Compound & Symmetry & Theory & Remark & Mixing energy relative to Hf$_{2}$Ge and Hf$_{2}$Al in the I4/mcm structure [meV per atom] \\
\hline
AlHf$_{4}$Ge & I422, No. 97 & GGA-PBE & doubtful: it includes the strain energy of another functional's geometry & -21.59 \\